First-principles data

At the r²SCAN+D4 level, B3 BeS shows a volume of 14 Å³ per atom.